Compound & Case & Functional & Remark & Electric quadrupole coupling constant C_Q of the O-17 nucleus [MHz] & Electric-field-gradient (EFG) asymmetry η \\
\hline
amorphous InGaZnO4 & O atom (bonded to 1 In, 1 Ga and 1 Zn; 3.45 Å from the defect) at an O vacancy (charge +2; the missing O was bonded to 1 In and 3 Zn; nearest metals Zn at 2.0 Å, Zn at 2.1 Å, In at 2.3 Å, Zn at 2.6 Å and In at 3.2 Å) & DFT-r2SCAN & such values missed their lab check; a learned potential made the glass; the sign means little, as η is near 1 & -2.78 & 0.99 \\